VAlGe [Fdd2] by r²SCAN+rVV10 → V/N 14 Å³/atom
MgNi₂Si₂ [P3̄m1], (112̄0) facet by r²SCAN (remark: on (11−20), nearest to Ni) → r2SCAN H₂(g) dissociative chemisorption barrier 0.23 eV
GeSi₂O₆ [C2] by r²SCAN+rVV10 → V/N 13 Å³/atom
Fe6CoGe [R-3m], (01-15) surface by r²SCAN → surface energy γ 2.3 J m⁻²
ScInF₄ [Cmcm], (010) facet by r²SCAN → surface energy γ 0.2 J m⁻²
Ca2CdO3 [Fddd] by r²SCAN → density 4.94 g/cm3, ΔE vs. competing phases 0 meV per atom, atomisation energy per atom 4.87 eV/atom
Sr₆SnO₈ [Fm3̄m] by HSE → calculated lowest direct bandgap 4.07 eV, density 4.95 g/cm3, ΔE vs. competing phases 16 meV per atom
Cu(BF4)F2 [P21/c] by r²SCAN+rVV10 → maximum on-site magnetic moment 1.15 Bohr magnetons, net magnetization 0.00 T, FM stabilisation energy against the most favourable competing order -91 meV per magnetic atom